DFT results

| Formula | Space group | Theory | Result |
|---|---|---|---|
| ZnAg₂Br₂Cl₂ | No. 31 | r²SCAN+rVV10 | 4d-projected electron count per Ag site in the occupied bands 9.9; silver 4d band centre (filled states only, valence band top at zero) -1.89 eV; 3d-projected electron count per Zn site in the occupied bands 10; zinc 3d band centre (filled states only, valence band top at zero) -5.92 eV; 4p-projected electron count per Br site in the occupied bands 5.6; bromine 4p band centre (filled states only, valence band top at zero) -2.20 eV |
| tetragonal Al₃Zr | - | r2SCAN meta-GGA | 4d-projected electron count per Zr site in the occupied bands 3.5; occupied Zr 4d band center relative to the Fermi level -2.36 eV; 3p-projected electron count per Al site in the occupied bands 2.1; occupied Al 3p band center relative to the Fermi level -3.64 eV |
| Hg2Tl7 | P-3m1 | r2SCAN meta-GGA | 5d-projected electron count per Hg site in the occupied bands 9.9; occupied Hg 5d band center relative to the Fermi level -7.28 eV; 6s-projected electron count per Tl site in the occupied bands 1.6; occupied Tl 6s band center relative to the Fermi level -5.77 eV; 6p-projected electron count per Tl site in the occupied bands 1.6; occupied Tl 6p band center relative to the Fermi level -3.21 eV |
| LaAs₂P₃ | No. 11 | r2SCAN meta-GGA | 4p-projected electron count per As site in the occupied bands 3.5; occupied As 4p band center relative to the Fermi level -3.45 eV; 3p-projected electron count per P site in the occupied bands 3.4; occupied P 3p band center relative to the Fermi level -4.77 eV |